Formula; System; Theory; Remark; QCC C_Q for In-115 [MHz]
underdense amorphous InGaZnO4 of density 5.53 g/cm³; "In atom (bonded to 4 O; to 5 O without the defect; 3.86 Å from the defect) at interstitial H (charge -1; as H on metal; nearest metals Ga at 1.6 Å, Zn at 1.7 Å, Ga at 3.1 Å, Ga at 3.1 Å and Ga at 3.1 Å)"; LAK on r²SCAN geometries; "such values missed their lab check, which had only other elements; a learned potential made the glass; usually not the lowest form at this charge"; 262